DFT results

| Crystal | Symmetry | Method | Remark | Result |
|---|---|---|---|---|
| ordered Mg₀.₇₅Hg₀.₂₅O | Cm, monoclinic | HSE06 hybrid DFT | with a line 66% as strong at 81 cm⁻¹ | ω of the strongest Raman line (ω > 50 cm⁻¹, HSE06) 548 cm-1 |
| GaGeO₃ | P-31m, trigonal | HSE06 hybrid DFT | - | ω of the strongest Raman line (ω > 50 cm⁻¹, HSE06) 468 cm-1; HSE06-calculated scattering efficiency S of the strongest Raman band above 50 cm⁻¹ 86.6 10⁻⁹ per cm and steradian; total Raman dS/dΩ (HSE06, non-LO modes with ω > 50 cm⁻¹) 278.0 10⁻⁹ per cm and steradian; area of the most intense Raman band as a percentage of the total spectral area (HSE06) 31 %; HSE06 maximum zone-center phonon frequency without the non-analytical term correction 811 cm-1 |